First-principles data

When the reaction of adsorbed HI with adsorbed F to form adsorbed HF and adsorbed I on ruthenium (0001) is calculated with optB88-vdW//rev-vdW-DF2 (remark: the same calculation in rev-vdW-DF2 missed its lab check; a lower minimum lies just before the saddle; the top lies below the separated reactants or products), the E_a relative to separately adsorbed reactants is -0.14 eV.

When *Ir(CH₂CHCH₂) + *O → *Ir(CH₂CCH₂) + *OH on Ir(211) is calculated with r²SCAN+rVV10//rev-vdW-DF2 (remark: the same calculation in rev-vdW-DF2 missed its lab check), the E_a relative to separately adsorbed reactants is 1.75 eV.

When the surface reaction of acac ligands with adsorbed NH₃ to adsorbed Hacac and NH₂ on Mo(110) (Hacac: acetylacetone (enol), acac: acetylacetonate) is calculated with optB88-vdW//rev-vdW-DF2 (remark: the same calculation in rev-vdW-DF2 missed its lab check; the barrier may be too low, as DFT didn't follow the whole path), the E_a relative to separately adsorbed reactants is 1.13 eV.

We ran optB88-vdW//rev-vdW-DF2 on the reaction Ti(N(CH3)2)2Cl2* + SiCl3* → Ti(N(CH3)2)2Cl* + SiCl4* on Si-terminated C54-TiSi2(111) (remark: the same calculation in rev-vdW-DF2 missed its lab check; further bonds break past the saddle) and found that its E_a relative to separately adsorbed reactants is 1.60 eV.

We ran RPBE//rev-vdW-DF2 on the reaction CH3N(CH2)CH3* + O* → CH3N(CH)CH3* + OH* on W(110) and found that its E_a relative to separately adsorbed reactants is 1.41 eV.

We ran r²SCAN+rVV10//rev-vdW-DF2 on the reaction Rh(Cp)* + H* → Rh* + CpH* on Rh(211) (remark: the same calculation in rev-vdW-DF2 missed its lab check; only an estimate, as no saddle converged; the slab's lower magnetic state isn't used) and found that its E_a relative to separately adsorbed reactants is 0.94 eV.

When the reaction of adsorbed NH₃ with adsorbed Cl to form adsorbed NH₂ and adsorbed HCl on the (110) surface of CsCl-structured RuSi terminated by both Ru and Si is calculated with RPBE//rev-vdW-DF2, the E_a relative to separately adsorbed reactants is 1.36 eV.

When the reaction TaBr5* + SiI3* → TaBr4* + SiBrI3* on Si-terminated TaSi2(10-12) is calculated with optB88-vdW//rev-vdW-DF2 (remark: the same calculation in rev-vdW-DF2 missed its lab check; the barrier may be far too high, as the path may not begin at the reactant's lowest pose; only an estimate, as no saddle converged), the E_a relative to separately adsorbed reactants is 1.05 eV.